Calculated properties

Crystal & Case & Theory & Computed band gap [eV] \\
\hline
GeI$_{2}$LaSc & two-dimensional (2D) nanosheet & HSE03 & 0.48 \\